DFT (LDA) gives BaSrGe4P4 [P2/m] an enthalpy of formation of -0.4 eV/atom.